Simulation summary

Formula  Case  Functional  Remark  Energy difference ΔE (two hydroxyls minus intact molecule) [eV]
one added water molecule (whole or as two hydroxyls) in amorphous InGaZnO4  at a site beside a void where it rests at charge 0 as two hydroxyls, with O bonded to Ga at 1.87 Å, In at 2.23 Å, and O bonded to Zn at 1.99 Å, In at 2.12 Å  HSE06 (relaxed in HSE06)  a learned potential made the glass; not checked against measurements, and a related check on crystals missed; one site in one model  -0.21
one added water molecule (whole or as two hydroxyls) in amorphous In-Ga oxide (In:Ga = 1:2)  at a site beside a void where it rests at charge 0 as two hydroxyls, with O bonded to Ga at 1.84 Å, Ga at 1.94 Å, and O bonded to Ga at 1.93 Å, Ga at 2.01 Å  HSE06 (relaxed in HSE06)  a learned potential made the glass; not checked against measurements, and a related check on crystals missed; one site in one model  -0.92